DFT results

HSE06 hybrid DFT run on Mg2BiN in R-3m, (11-20) face, 6.6-Å-thick slab finished: calculated smallest valence-to-conduction band gap at the same k-point = 0.513 eV
r2SCAN meta-GGA run on Fr2CuF5 in P4/mmm finished: formation energy = -2.37 eV atom⁻¹
vdW-DF-cx run on Rh2B in Pnma, (010) face, 5.7-Å-thick slab finished: workfunction = 5.12 eV
BEEF-vdW run on Mg8AuAl2 in Immm, (001) surface, 7.1 Å film finished: surface energy per unit area = 0.81 J m-2
HSEsol run on GaSiO3 in P-31m, (11-20) face, 7.0-Å-thick slab finished: VBM depth below vacuum = 8.19 eV
TPSS run on KBiO2 in C2/c, (100) face, 6.4-Å-thick slab (remark: doubtful: it includes the strain energy of another functional's geometry) finished: surface energy per unit area = 0.39 J m-2
vdW-DF3-opt2 run on Ba2PI in R-3m, (11-20) face, 11.7-Å-thick slab finished: conduction band minimum below the vacuum level = 2.43 eV
v2-sregTM run on Fe3Co3Pt2Ni2 in Pm, Ir substituting for Pt (14-fold site), 1 in 6 finished: density of states within about 0.4 eV of the Fermi energy = 0.792 states/eV per atom, spin polarization near the Fermi level = -50.27 %, total spin magnetic moment of the cell = 48.18 μ_B, largest single-site spin moment (m_max) = 2.849 μ_B
HSE06+D3 run on Ba5SrS3I6 in Cm finished: atomic volume = 42.4 Å³ per atom
DFT (PBEsol) run on Ca3AuIn3SiGe in P-6 finished: formation energy = -0.59 eV atom⁻¹
DFT (PBEsol) run on TiAl2 in Pmmn, (100) face, 7.7-Å-thick slab finished: density of states within about 0.2 eV of the Fermi energy = 0.884 states/eV per atom
r2SCAN meta-GGA run on KNa2ScI6 in R3, V(I)^{×} center (site 1 of 2), 30 atoms per supercell finished: total spin magnetic moment of the cell = 1 μ_B, largest single-site spin moment (m_max) = 0.407 μ_B
r2SCAN meta-GGA run on BaZn2Si2 in I4/mmm, (100) face, 8.9-Å-thick slab finished: mean nearest-neighbour distance = 2.646 Å, film thickness (nucleus to nucleus) = 6.953 Å, min. internuclear distance = 2.440 Å
N12 run on Cd4S3Se in Pmn21, Ga(Cd) center (site 1 of 3), sublattice concentration 1/16 (remark: doubtful: it includes the strain energy of another functional's geometry) finished: substitution energy = 0.70 eV
r2SCAN+D3(BJ) run on BiSb11Te12 in Pm, close dopant pair finished: minimum Bi–Bi separation = 4.307 Å
r2SCAN meta-GGA run on Sc4AsTe4 in C2/m, (010) face, 8.0-Å-thick slab finished: mean nearest-neighbour distance = 2.740 Å, film thickness (nucleus to nucleus) = 6.724 Å, min. internuclear distance = 2.622 Å
PBEsol+U run on LaYRhCu, thin (110)-oriented layer, thickness ≈ 10 Å finished: calculated band gap Eg = 0.00 eV
AM05 run on IrP2 in P21/c (remark: doubtful: it includes the strain energy of another functional's geometry) finished: formation energy = -0.79 eV atom⁻¹
r2SCAN meta-GGA run on HfTi2Si2 in P4/mbm, (100) face, 6.9-Å-thick slab finished: workfunction = 3.96 eV
PET-OMat-S (machine-learned potential) run on Mg2Pd6B in Fm-3m finished: atomic volume = 14.9 Å³ per atom
r2SCAN meta-GGA run on HfV6Ga6 in Immm, v(Ga)^{×} center (13-fold site), 26-site supercell, all Δμ = 0 relative to the elemental phases finished: formation energy = 3.29 eV
r2SCAN meta-GGA run on CaMg6VO8 in P4/mmm, v(Mg)^{×} center (site 1 of 3), 32 atoms per supercell finished: average outward breathing displacement of the defect's nearest neighbours = 0.117 Å, maximum change in position of a host atom = 0.156 Å
SevenNet-l3i5 (machine-learned potential) run on La6ZnIn in I4/mmm (remark: doubtful: it relaxed to a cell whose proportions differ from the given one's by over 8%) finished: C44 = 7.57 GPa, ν (Hill average) = 0.408, vL (polycrystal) = 2.703 km/s, polycrystalline transverse sound velocity = 1.067 km/s, θD from the mean sound velocity = 111.6 K
r2SCAN+rVV10 run on W2IrRh5 in Amm2 (remark: doubtful: it includes the strain energy of another functional's geometry) finished: formation energy = -0.29 eV atom⁻¹
HSE06 hybrid DFT run on SrNi4Sn2, thin (101)-oriented layer, thickness ~8 Å, Pt replacing the outermost Ni atoms finished: density of states within about 0.2 eV of the Fermi energy = 0.419 states/eV per atom
TASK run on Sb6SeTe8 in C2/m, two-dimensional crystal, 1L finished: VBM depth below vacuum = 4.90 eV
vdW-DF3-opt1 run on Cd3HgSeS3 in Amm2 (remark: doubtful: it includes the strain energy of another functional's geometry) finished: alloy formation enthalpy from the Amm2 parent compounds Cd3HgS4 and Cd3HgSe4 = 1.503 meV/atom
DFT (PBEsol) run on CrIr2 in Cmcm finished: bulk elastic modulus = 359 GPa
PET-OMat-S (machine-learned potential) run on Ta2VFe in Pm-3m finished: bulk elastic modulus = 199 GPa
TPSS run on OsBiSe in P21/c, (010) face, 12.8-Å-thick slab finished: VBM depth below vacuum = 4.46 eV
DFT (PBEsol) run on Ag2PO4 in Fddd, (001) face, 11.8-Å-thick slab finished: calculated band gap Eg = 0.00 eV
DFT (PBEsol) run on Zr2PtPd5 in Pbam, V(Pt)^{×} center, 32 atoms per supercell finished: density of states within about 0.4 eV of the Fermi energy = 0.475 states/eV per atom